{"formula": "In₂Ga₃P₃As₂", "sg": "R3m", "xc": "DFT (r2SCAN)", "hole conductivity effective mass (directional harmonic mean) [m₀]": 0.179}
{"formula": "LiAg₃TiSe₂S₂", "sg": "Cmm2", "xc": "DFT (r2SCAN)", "hole conductivity effective mass (directional harmonic mean) [m₀]": 0.636, "ω_max(Γ) of the simulation cell [cm-1]": 356.3}
{"formula": "AuAsS₂", "sg": "Pm", "xc": "BEEF-vdW", "remark": "doubtful", "hole conductivity effective mass (directional harmonic mean) [m₀]": 1.095}
{"formula": "Mg2Zn3O5", "sg": "R3m", "xc": "mBJ", "hole conductivity effective mass (directional harmonic mean) [m₀]": 1.422}
{"formula": "SrO₃", "sg": "Aea2", "xc": "r²SCAN+D4", "hole conductivity effective mass (directional harmonic mean) [m₀]": 2.078}
{"formula": "Sr2Y2AgAuSe6", "sg": "Amm2", "xc": "r²SCAN+SOC", "hole conductivity effective mass (directional harmonic mean) [m₀]": 0.427, "alloy formation enthalpy from the Cmcm parent compounds SrYAgSe₃ and SrYAuSe₃ [meV/atom]": -0.602}
{"formula": "ZnHfN₂", "sg": "I4₁/amd", "xc": "DFT (PBEsol)", "hole conductivity effective mass (directional harmonic mean) [m₀]": 0.559, "shear modulus (VRH average) [GPa]": 99.83, "E_Hill [GPa]": 255.8, "energy per atom referenced to the P3m1 structure [meV/atom]": 60.45, "Poisson's ratio from the Hill-averaged bulk and shear moduli": 0.281}
{"formula": "AgCo₂BO₄", "sg": "I4̄2m", "xc": "DFT (r2SCAN)", "remark": "not the ground state; doubtful", "hole conductivity effective mass (directional harmonic mean) [m₀]": 2.527}
{"formula": "MoWO₆", "sg": "Cmm2", "xc": "DFT (r2SCAN)", "remark": "doubtful", "hole conductivity effective mass (directional harmonic mean) [m₀]": 1.678}
{"formula": "CaSiGeO₅", "sg": "C2/c", "xc": "DFT (PBEsol)", "remark": "doubtful", "hole conductivity effective mass (directional harmonic mean) [m₀]": 2.872}
{"formula": "Mg₂Cd₃SSe₄", "sg": "Imm2", "xc": "DFT (r2SCAN)", "hole conductivity effective mass (directional harmonic mean) [m₀]": 0.672}
{"formula": "InAlGa₂AsSb₃", "sg": "Pm", "xc": "hybrid DFT (HSE06)", "remark": "doubtful: the gap is so narrow that the bands may be inverted", "hole conductivity effective mass (directional harmonic mean) [m₀]": 0.085}